Calculated properties

Formula  Space group  Method  Formation enthalpy [eV atom⁻¹]
MnInOsO6  #113  r2SCAN  -1.55
Li$_2$LaCu$_4$  I4/mmm, tetragonal  r2SCAN  -0.07